Computed values

RhCl3 + CH3C(O)OH → Rh(CH3C(O)O)Cl2 + HCl (protonolysis, gas phase) by ωB97X-D3(BJ) => H-O distance (reacting bond in the second reactant) 0.97 Å, H-O Mayer bond order (reacting bond in the second reactant) 0.95
reactant complex of the gas-phase protolysis Cu(P(CH3)3)(acac) + N2H4 → Cu(P(CH3)3)(NH2NH) + Hacac, singlet; Hacac: acetylacetone (enol), acac: acetylacetonate by ωB97X-D3(BJ) => H-O distance (bond that the reaction forms) 2.10 Å, H-O Mayer bond order (bond that the reaction forms) 0.04
transition state of the gas-phase silylation Cu(hfac)(cod) + SiH4 → Cu(SiH3)(cod) + Hhfac, singlet path; Hhfac: hexafluoroacetylacetone (enol), cod: 1,5-cyclooctadiene, hfac: hexafluoroacetylacetonate by ωB97X-D3(BJ) => H-O distance (forming bond) 1.21 Å, H-O Mayer bond order (forming bond) 0.39